Calculated properties

compound; space group; theory; result
BaSr2Mn2O6(SeO3); P21, monoclinic; DFT-HSE06; theoretical direct gap Eg^dir 3.95 eV
BaAl2As2; P21/c, monoclinic; r2SCAN+rVV10; "G-modulus 28 GPa; E-modulus 70 GPa"